DFT results

r²SCAN gives a Cu$_4$Ni(101) slab (space group I4/mmm) (9.9 Å film) an electron work function of 4.6 eV.
PBEsol predicts that an I substitutional on Te (site 3 of 5) in a sheet of Ga$_4$In$_2$Te$_5$Se (1 in 15) (remark: doubtful) has an electron work function of 3.7 eV.
rev-vdW-DF2 gives the (100) surface of NbSiC2 (space group Pmn21) (9.5 Å film) an electron work function of 4.5 eV.
HSE06 predicts that the (001) surface of OsAl2 (space group I4/mmm) (4.1 Å film) has an electron work function of 3.4 eV.
r2SCAN+rVV10 predicts that a GaNi$_2$La$_2$(100) slab (space group P4/mbm) (7.2 Å film) has an electron work function of 2.6 eV.
r²SCAN predicts that a Zn$_2$Cu$_7$(10-10) slab (space group P-62m) (6.0 Å film) has an electron work function of 4.6 eV.
PBEsol gives the (110) surface of Ti3MoGa2 (space group P4/mmm) (9.0 Å film) an electron work function of 4.5 eV.
TM gives a Pd$_3$Hf(0001) slab (space group R-3m) (4.6 Å film) an electron work function of 4.8 eV.
r²SCAN predicts that a (110) film of Pd$_2$TiZr (about 13 Å thick (on the ordered crystal's own axes), with Ni for the outermost Pd) has an electron work function of 3.7 eV.
TASK gives a MnWTa$_2$(110) slab (space group P4/mmm) (11.0 Å film) (remark: doubtful: a missing or small moment may come from starting with too little spin, or none) an electron work function of 4.4 eV.
PBEsol predicts that a PtMg$_4$Si$_2$(11-20) slab (space group R-3m) (6.6 Å film) has an electron work function of 4.0 eV.
BEEF-vdW gives an AlRh$_5$Ti$_4$(110) slab (space group P4/mmm) (4.1 Å film) an electron work function of 4.4 eV.
LDA gives an Al$_3$Fe$_4$Si(110) slab (space group P4/mmm) (9.9 Å film) an electron work function of 4.8 eV.
PBEsol predicts that an AlZn$_5$Y$_6$(010) slab (space group Cmmm) (15.0 Å film) has an electron work function of 3.6 eV.
r2SCAN+SOC predicts that a TaVC$_2$(100) slab (space group C2/m) (6.5 Å film) has an electron work function of 3.7 eV.
HSE06 predicts that a rhombohedral Ni$_3$Se$_2$(10-10) slab (space group R32) (10.3 Å film) has an electron work function of 5.2 eV.
PBEsol predicts that the (11-20) surface of hcp Au (space group P63/mmc) (4.3 Å film) (remark: doubtful) has an electron work function of 5.3 eV. In the lab, Au (Fm-3m) shows a work function of 5.31 eV (photoelectric).
TM gives the (010) surface of Sc4CN (space group C2/m) (9.7 Å film) an electron work function of 3.2 eV.
MS1 predicts that a (001) film of TiGe (about 9 Å thick) has an electron work function of 3.9 eV.
optB88-vdW gives an AlHf$_8$(001) slab (space group I4/mmm) (4.3 Å film) an electron work function of 3.4 eV.
MS0 predicts that a PdScSi(001) slab (space group Pnma) (14.9 Å film) has an electron work function of 3.3 eV.
r²SCAN gives a Zn$_2$Au$_5$(100) slab (space group C2/c) (12.7 Å film) an electron work function of 4.7 eV.
LDA gives an YGe(001) slab (space group I4$_1$/amd) (5.3 Å film) an electron work function of 3.0 eV.
SG4 predicts that a (100) film of PdCu3 (about 7 Å thick, with Zn for the outermost Cu) has an electron work function of 4.4 eV.
PBEsol gives a (010) film of Pt2B (about 8 Å thick, with Au for the outermost Pt) an electron work function of 4.9 eV.
HSE06 predicts that the (001) surface of MgScNi (space group Cmcm) (7.5 Å film) has an electron work function of 3.6 eV.
PBEsol gives the (100) surface of BaAg4Sb2 (space group P42/mnm) (12.7 Å film) an electron work function of 4.2 eV.
r²SCAN gives a Cr$_2$Sr$_3$O$_8$(100) slab (space group C2) (12.9 Å film) an electron work function of 3.3 eV.
r2SCAN+SOC predicts that a Pd$_5$RuGeSi$_2$(110) slab (space group Amm2) (3.5 Å film) has an electron work function of 4.6 eV.
vdW-DF-cx predicts that the (101) surface of AuAl (space group P4/nmm) (8.8 Å film) has an electron work function of 4.1 eV.
HSE06 gives the (10-10) surface of La2Cu3Si (space group P63/mmc) (9.5 Å film) an electron work function of 2.4 eV.
mTASK gives the (110) surface of TiPtCuAl (space group F-43m) (8.6 Å film) an electron work function of 3.9 eV.